{"compound": "monoclinic HfO₂", "system": "N incorporated on the O sublattice, O site with Hf coordination number 3 and average bond distance 2.08 Å, supercell moment 1 μB for charge +4, 0 μB for charge +3, metastable atomic arrangement for charge +3", "method": "HSE06", "remark": "it has rearranged away from the named sites; one charge is never the lowest (negative U); such values missed their lab check", "luminescence band width at 0 K for capture of an electron by the defect with charge +4 [eV]": 0.51}
{"compound": "diamond cubic Si", "space_group": "Fd-3m", "system": "Cu on Si's site, net spin 0 μB at charge -1 and 1 μB at charge -2", "method": "r2SCAN", "remark": "the spin is unsure; such values missed their lab check", "emission linewidth at 0 K for hole capture by the -2 charge state [eV]": 0.09}
{"compound": "beta-Si3N4", "space_group": "P63/m", "system": "Si on N's site next to a vacancy of N, on the N site with 3 Si neighbours at a mean 1.74 Å and the N site with 3 Si neighbours at a mean 1.74 Å, net spin 0 μB at charge -2 and 1 μB at charge -3", "method": "r2SCAN", "remark": "such values missed their lab check", "emission linewidth at 0 K for hole capture by the -3 charge state [eV]": 0.54}
{"compound": "4H-SiC", "system": "H at an interstitial site paired with a C antisite on the Si site, at the h site of Si, total magnetic moment 0 μ_B for q = +1 and 1 μ_B for q = 0, metastable configuration for q = +1", "method": "r2SCAN", "remark": "such values missed their lab check", "luminescence band width at 0 K for capture of an electron by the defect with charge +1 [eV]": 0.39, "emission linewidth at 0 K for hole capture by the 0 charge state [eV]": 0.40}
{"compound": "wurtzite GaN", "space_group": "P6₃mc, #186", "system": "vacant Ga site paired with Mn incorporated on the Ga sublattice, total magnetic moment 5 μB for q = 0 and 4 μB for q = -1", "method": "r2SCAN", "remark": "the spin is unsure; a lower electronic state was found; such values missed their lab check", "luminescence band width at 0 K for capture of an electron by the defect with charge 0 [eV]": 0.31, "emission linewidth at 0 K for hole capture by the -1 charge state [eV]": 0.33}